According to r²SCAN+rVV10, the reaction Sn-O-H* + Hf(NMe2)4 → Sn-O-Hf(NMe2)3* + HNMe2 (next cycle's ligand exchange; following O-H* + SnCl4 → O-SnCl3* + HCl and then O-SnCl3* + H2O → O-SnCl2(OH)* + HCl and then O-SnCl2(OH)* + H2O → O-SnCl(OH)2* + HCl and then O-SnCl(OH)2* + H2O → O-Sn(OH)3* + HCl; the grafted Sn is bonded to one O and one OH of the surface) on α-cristobalite SiO2(101) with 4.9 single silanols per nm² (1.63 nm² cell) (remark: other bonds change too) has a Bader charge of the reacting O atom at the transition state of -1.31 e, a Bader charge of the reacting H atom at the transition state of 0.57 e, a Bader charge of the reacting Hf atom at the transition state of 2.52 e and a Bader charge of the reacting N atom at the transition state of -1.25 e.
According to r²SCAN+rVV10, the reaction O-H* + AlMe3 → O-AlMe2* + CH4 (AlMe3 = trimethylaluminium) at a full inhibitor layer of aniline (bound by aniline + OH* → C6H6N* + H2O; 4.5 per nm²), less one molecule per cell, on amorphous Al2O3 with 7.2 OH per 100 Å² of surface (simulation cell cross-section 1.11 nm²) (remark: one patch of a glass that a learned potential made; the slab has a lower form) has a Bader charge of the reacting O atom at the transition state of -1.59 e, a Bader charge of the reacting H atom at the transition state of 0.37 e, a Bader charge of the reacting Al atom at the transition state of 2.38 e and a Bader charge of the reacting C atom at the transition state of -0.64 e.